First-principles data

lone tungsten atom on a free-standing one-layer 1H-MoS$_{2}$ membrane with one missing S atom in the top face
functional: RPBE on r2SCAN+rVV10 geometries
remark: the same calculation in r2SCAN+rVV10 missed its lab check
relative energy of the permeation transition state (reference: isolated atom): -0.74 eV
transition-state energy for passing through the sheet, relative to an adatom on the pristine sheet: 0.57 eV

amorphous phase of In-Ga-Zn-O with 1:1:2 cation stoichiometry, In atom (bonded to 6 O at 2.02 to 2.64 Å), defect-free, quenched sample 5
functional: r2SCAN
remark: such values missed their lab check, which had only other elements; a learned potential made the glass
nuclear quadrupole interaction constant C_Q(¹¹⁵In): -288 MHz
η$_{Q}$: 0.43

amorphous phase of In-Ga-Zn-O with 1:1:4 cation stoichiometry, interstitial H (charge +1)
functional: r2SCAN
remark: not checked against measurements; a learned potential made the glass; without the cell's charged background, about 0.2 eV higher per unit of positive charge; with the core hole its sign may differ; some sites include a lasting rearrangement of the glass
initial-state O 1s BE shift (avg. over non-OH O within 4 Å of the defect vs. same atoms without it, avg. of 15 sites): 0.07 eV
O 1s core-level shift ΔE$_{B}$ in the initial-state approximation, averaged over O within 4 Å of the defect excluding hydroxyl groups and referenced to those atoms without the defect (lowest value among 15 sites): -0.04 eV
initial-state O 1s binding energy shift (averaged over non-hydroxyl O within 4 Å of the defect, relative to the same atoms in the defect-free structure, maximum of 15 sites): 0.16 eV

the gas-phase reaction AlMe2(vinyl) → AlHMe2 + C2H2
functional: PBE0-D3(BJ)
remark: not checked against measurements; the saddle lies below the separated products
one-step activation enthalpy at 298 K: 191.9 kJ mol⁻¹
entropy change from reactants to transition state at 298 K and 1 bar, one step: -16 J/(mol K)